First-principles data

NiPdCu$_4$Zn$_6$ intermetallic [I4/mmm] by AM05 -> N(E) within ~0.4 eV of E$_F$ 0.328 states/eV per atom
C$_8$H$_7$NSe$_2$ [P2$_1$] by rVV10 -> electron effective mass m* 5.34 mₑ
kesterite-type Cu$_2$ZnGeTe$_4$ by MACE-MPA-0+D3(BJ) (machine-learned potential) -> atomic volume 27 A^3/atom
Sc$_3$Al intermetallic [Pm$\bar{3}$m] by HSEsol -> single-crystal elastic constant C44 58.39 GPa, ν$_H$ 0.218, polycrystalline longitudinal sound velocity 6.466 km/s, S-wave velocity of the polycrystalline material 3.882 km/s, Debye temperature from elastic wave velocities 460.5 K
manganese chromium titanium selenide MnCr$_2$TiSe$_6$ [R3] by r2SCAN (remark: doubtful: the gap is so narrow that the bands may be inverted) -> electron effective mass m* 1.24 mₑ
BeMn$_2$Se$_2$Te [P3m1] by PBEsol (remark: not the ground state) -> volumetric mass density 4.685 g/cc, nearest-neighbor distance averaged over all atoms 2.409 angstrom, a-axis length 4.062 angstrom, c-axis lattice parameter 10.03 angstrom, average distance from the Mn site to its 4 nearest neighbors 2.536 angstrom
Gd$_2$Co$_2$B$_3$C [P1] by HSE06 -> net magnetic moment μ 2.1 μB per atom
NbWRu2Rh2 [Imm2] by TM -> N(E) within ~0.2 eV of E$_F$ 1.294 states/eV per atom
carbon dioxide [Pbcn] by HISS (remark: doubtful) -> hole effective mass (harmonic mean over directions) 3.283 mₑ
ordered Hg$_{0.75}$Zn$_{0.25}$S [Amm2] by SOGGA11 -> compression modulus 43 GPa
rhenium iron rhodium germanide ReFeRhGe [F$\bar{4}$3m] by HISS (remark: doubtful) -> atomic volume 14 A^3/atom
Sc$_2$TaCo intermetallic [Imm2], +2% biaxial strain in the (010) plane by HSE06 -> calculated band-gap energy 0.0 eV
NiRu7 [P-6m2], -0.5% biaxial strain in the (10-10) plane by PET-OMAD-S (machine-learned potential) -> ΔE vs. the undeformed cell 1.263 meV atom⁻¹, mean in-plane stress (negative in compression) -3.128 GPa
Zn2InSb2 [I4/mmm], -1.2% biaxial strain in the (110) plane by r2SCAN -> strain perpendicular to the (110) plane 1.836 %
Hf4ZnGaN2 [P-6m2], +3% uniaxial strain along [11-20] by BEEF-vdW -> N(E) within ~0.2 eV of E$_F$ 0.307 states/eV per atom
ruthenium gallium carbide Ru$_3$GaC [Pm$\bar{3}$m] by r2SCAN+rVV10 -> N(E) within ~0.2 eV of E$_F$ 0.874 states/eV per atom
Zr2N2O [I4/mmm], +2% biaxial strain in the (100) plane by HSE06 (remark: doubtful) -> electron effective mass m* 0.38 mₑ
UPO [P4/nmm] by BEEF-vdW -> ΔH$_f$ -2.0 eV per atom
magnesium copper zinc oxide MgCuZn$_4$O$_6$ [P3] by SevenNet-l3i5 (machine-learned potential) -> compression modulus 118 GPa
magnesium vanadium bromide MgVBr$_6$ [R$\bar{3}$], -1.5% biaxial strain in the (0001) plane by HSEsol -> net magnetic moment μ 0.1 μB per atom
TaNi$_6$Ga intermetallic [P4/mmm] by PET-OMat-S (machine-learned potential) -> ΔH$_f$ -0.4 eV per atom
TaZrAl$_4$ intermetallic [F$\bar{4}$3m] by SCAN -> atomic volume 16 A^3/atom
Cd$_2$Zn$_4$STe$_2$Se$_3$ [Cm] by Stillinger-Weber (force field) -> atomic volume 26 A^3/atom
ScAuAg [P4/mmm] by r2SCAN -> compression modulus 115 GPa
HfZr2C2 [Immm] by GAM -> atomic volume 15 A^3/atom
HfAuSiAs [P4/nmm] by LDA -> ΔH$_f$ -0.5 eV per atom
Sr$_4$CuAg$_3$Zn$_2$ intermetallic [Cm] by PET-OMat-S (machine-learned potential) -> atomic volume 28 A^3/atom
magnesium lutetium sulfide MgLu$_2$S$_3$ [P$\bar{3}$m1] by PET-OMat-S (machine-learned potential) -> compression modulus 89 GPa
C$_6$H$_5$NO$_3$ [P2$_1$/m], at 2 GPa by rVV10 -> electron effective mass m* 1.84 mₑ
plutonium diselenide [P4/nmm], +1.5% biaxial strain in the (001) plane by HSE06 -> N(E) within ~0.2 eV of E$_F$ 0.160 states/eV per atom, spin polarisation near the Fermi level 17.43 %, maximum local spin moment 4.773 Bohr magnetons
NiGeO$_3$ [R$\bar{3}$] by PBEsol -> maximum local spin moment 1.531 Bohr magnetons, hole effective mass (harmonic mean over directions) 3.969 mₑ
uranium dibismuthide [Pnma] by r2SCAN -> net magnetic moment μ 0.8 μB per atom